Calculations on LuScV2O8 [I-4] with r²SCAN+D3(BJ)-ATM (remark: doubtful) yield an electron band mass of 2.88 m_e.

Calculations on Y2ScAu3O6 [C2/m] with vdW-DF2 (remark: doubtful) yield an electron band mass of 0.46 m_e.

Calculations on Cs2SnH6 [P-3m1] with DFT (r2SCAN) yield an electron band mass of 0.40 m_e.

Calculations on K4OBrI [I4mm] with DFT (r2SCAN) yield an electron band mass of 0.39 m_e.